First-principles data

LaIr2Al2, slab model of the (100) surface, thickness: approx. 8 Å, indexing: ordered cell, substitution: Ga for outermost Al by HISS → vacuum work function 3.99 eV
Cs2KCrBr6 (Fm-3m, cubic), Vac_Br (q = 0), cell size N_atoms = 30 by HSE06 hybrid DFT → calculated gap between the highest occupied and lowest unoccupied levels 1.349 eV, net magnetic moment of the simulation cell (spin only) 10 μ_B, max. atomic spin moment ms 3.621 μ_B
HfZrGe2As2 (P4mm, tetragonal), Si_As (5-fold site), 1-in-8 replacement by PET-OMat-S (machine-learned potential) → ΔE_sub 1.31 eV
CuMnSnSe4 (Imma, orthorhombic), Vac_Cu (q = 0), cell size N_atoms = 28 by HSE06 hybrid DFT → average DOS within approximately ±0.4 eV of the Fermi level 0.193 states/eV per atom, electron spin polarization in an energy window around EF 62.15 %, net magnetic moment of the simulation cell (spin only) 14.49 μ_B, max. atomic spin moment ms 3.987 μ_B